Compound; Space group; Method; Gravimetric O2 uptake in the first step [%]
NiWS4; No. 72; r2SCAN+rVV10; 12.9
CdTeS3; No. 14; r²SCAN; 19.0